Q: What does LAK on r²SCAN geometries give for an In atom (bonded to 6 O; to 5 O without the defect; 3.97 Å from the defect) at interstitial H (charge +1; as a hydroxyl; nearest metals In at 2.3 Å, Ga at 2.4 Å, In at 2.5 Å, Ga at 2.6 Å and Ga at 2.9 Å) in non-crystalline InGaZnO$_4$ (remark: such values missed their lab check, which had only other elements; a learned potential made the glass; the sign means little, as η is near 1)?
A: The ¹¹⁵In NMR quadrupolar coupling parameter C_Q is 255 MHz.

Q: What does r²SCAN-D4/SMD//B3LYP-D4 give for the aqueous cleavage of the Si-O bond of Si(OH)2-O in the ring Si(OH)2O(Si(OH)2O) (a cluster model of strained SiO2) by acid hydrolysis with H3O⁺ (explicit solvation by 3 further H2O, 1 mol dm⁻³ etchant, by an associative mechanism) (remark: this method missed its lab check; the vibrations don't confirm a saddle; probably too high, as the hydronium must stay beside the bond)?
A: The Gibbs energy of activation at 25 °C taken as the largest increase from the reactants or any preceding minimum is 42.6 kJ/mol and the log10 of the reaction rate per bond in 1/s from the Eyring equation at 25 °C with 1 M etchant is 5.3.